| Compound | Symmetry | System | Theory | Result |
|---|---|---|---|---|
| In$_{5}$Br$_{4}$I | C2/m | - | HSE | calculated E$_{g}$ (direct) 1.795 eV |
| Cs2Rb2AgAuP2 | C2 | +2.4% shear strain between [010] and [100] | HSE | calculated E$_{g}$ (direct) 1.625 eV; harmonic mean of the directional hole effective masses 1.579 m_0; strain-induced change in total energy 0.500 meV atom⁻¹; shear stress 0.085 GPa |
| C16H6S6 | C2/c | at 2 GPa | optB86b-vdW | calculated E$_{g}$ (direct) 1.575 eV |
| C6H8Cl2N2Pd | P2/c | - | optB88-vdW | calculated E$_{g}$ (direct) 1.319 eV |
| HP1-SiS$_{2}$ | P2$_{1}$/c | - | HSE06+D3 | calculated E$_{g}$ (direct) 4.528 eV; harmonic mean of the directional hole effective masses 1.563 m_0 |
| InSeO3F | P-1, No. 2 | - | GGA-PBEsol | calculated E$_{g}$ (direct) 3.646 eV |
| LiTiIrSn | F$\bar{4}$3m | - | r²SCAN | calculated E$_{g}$ (direct) 1.717 eV |
| Sc4SSeTe4 | Cm | - | HSEsol | calculated E$_{g}$ (direct) 1.237 eV |
| AlGaNb$_{2}$O$_{8}$ | Cm | -0.5% axial strain in the [001] direction | HSE | calculated E$_{g}$ (direct) 5.366 eV |
| ScAl$_{6}$GaN$_{8}$ | P3m1 | - | SOGGA11-X | calculated E$_{g}$ (direct) 6.340 eV; median optical transition energy 11.94 eV |
| Pb7Se3Te4 | R-3m | R-3m order with 43% unlike pairs | HSE | calculated E$_{g}$ (direct) 1.035 eV |
| Mg$_{2}$TiO$_{4}$ | I4/mmm | - | HLE16 | calculated E$_{g}$ (direct) 1.937 eV |
| C2F4 | P21/c | at 2 GPa | B1WC | calculated E$_{g}$ (direct) 6.657 eV |
| MgPbZn$_{2}$Se$_{2}$S$_{2}$ | Cm | - | TASK | calculated E$_{g}$ (direct) 3.092 eV |
| GaAlAs$_{2}$ | P3m1 | - | SCAN0 | calculated E$_{g}$ (direct) 2.360 eV |
| C$_{7}$H$_{8}$N$_{4}$S | P2$_{1}$ | - | rMGGAC | calculated E$_{g}$ (direct) 3.129 eV |